DFT results

Q: What does HISS give for V_O near the HfO2/GaN(0001) interface (0.8 Å into the amorphous HfO2 from interface 1, the Ga face, (0001), of GaN against HfO2, at a site bonded to 1 Ga + 2 Hf, Fermi level at the VBM of GaN, against O2 molecules) (remark: one site in one model; includes a wider rearrangement of the stack; not converged with the cell's size; not checked against measurements)?
A: The formation energy (charge +1) is 2.70 eV and the formation energy (charge 0) is 5.14 eV.

Q: What does rev-vdW-DF2 give for an ordered monolayer of the carboxylic acid C12H22O2 (R-COOH → RCOO* + ½ H2, R = undec-10-enyl) on unmodified NiAl (110) surface (coverage 3.46 molecules nm⁻², 2 per surface cell) (remark: not checked against measurements)?
A: The reaction energy per molecule (from the uncoated surface and the gas, negative if favourable) is -2.28 eV, the reaction energy per area (from the uncoated surface and the gas, negative if favourable) is -7.9 eV/nm² and the work function of the uncoated surface is 4.89 eV.

Task: estimate the r2SCAN+rVV10 result for the reaction Si-O + NH3 → Si-NH2 + H-O of one molecule with one Si-O bond in a-Y2Si2O7 (at the transition state, for one typical 1.64 Å Si–O bond, with the attacked Si bonded to 4 O and the leaving O to 2 Si and 1 Y at 101° and 121° to the bond) (remark: a learned potential made the glass; other bonds change too; the highest of 2 saddles).
Answer: Bader charge of the attacked Si 3.18 e, Bader charge of the leaving O -1.55 e, Bader charge of the molecule's N -1.56 e and Bader charge of the transferred H 0.53 e

Q: What does DFT-r2SCAN give for a Zn atom (bonded to 4 O and 1 H; to 4 O without the defect; 1.90 Å from the defect) at interstitial H (charge -1; as H on metal; nearest metals In at 1.8 Å, Zn at 1.9 Å, Ga at 2.7 Å, Zn at 2.8 Å and In at 3.6 Å) in amorphous 2:1:2 indium-gallium-zinc oxide (remark: not checked against measurements; a learned potential made the glass; usually not the lowest form at this charge; includes a lasting rearrangement of the glass; without the cell's charged background, about 0.2 eV higher per unit of positive charge; with the core hole its sign may differ)?
A: The initial-state Zn 1s binding-energy shift (relative to its element's mean in the defect-free film) is 0.35 eV and the initial-state Zn 1s binding-energy shift (relative to the same atom without the defect) is 0.34 eV.

Q: What does r2SCAN ΔSCF give for an In atom (neighbours O at 2.09, 2.12, 2.18 and 2.21 Å; H at 1.81 Å; nearest metal Ga at 3.20 Å; 1.81 Å from the defect) at an O vacancy holding two H (charge 0; as two H on metals; the missing O was bonded to 2 In and 2 Ga; nearest metals In at 1.9 Å, Ga at 2.1 Å, In at 2.1 Å, Ga at 2.9 Å and Ga at 3.4 Å) in amorphous In-Ga oxide (In:Ga = 2:1) (remark: not checked against measurements; a learned potential made the glass; includes a lasting rearrangement of the glass)?
A: The core-level In 3d binding-energy shift (relative to its element's mean in the defect-free film) is 0.04 eV.

Task: estimate the DFT-r2SCAN result for vacancy-assisted palladium migration in niobium mononitride (P-6m2) (on the Nb sublattice, in a pair with one Nb vacancy) (remark: this method missed its lab check).
Answer: activation energy of diffusion at a fixed vacancy concentration 1.96 eV

Q: What does r2SCAN+rVV10//rev-vdW-DF2 give for the reaction Hf(MeCp)2(CH3)* → Hf(MeCp)(CH3)* + (MeCp)* on Si-terminated HfSi(210) (axes b < c < a) (remark: this method puts whole depositions too far uphill)?
A: The reaction energy (each species adsorbed separately) is -0.41 eV.

Q: What does optB88-vdW give for tungsten disulphide (P63/mmc) (2H, tensile loading ∥ [0001], uniaxial stress state)?
A: The true tensile stress (at 1% tensile strain) is 0.41 GPa, the true tensile stress (at 2.5% tensile strain) is 0.91 GPa, the true tensile stress (at 5% tensile strain) is 1.48 GPa, the true tensile stress (at 7.5% tensile strain) is 1.76 GPa, the true tensile stress (at 8.8% tensile strain) is 1.83 GPa and the true tensile stress (at 10% tensile strain) is 1.86 GPa.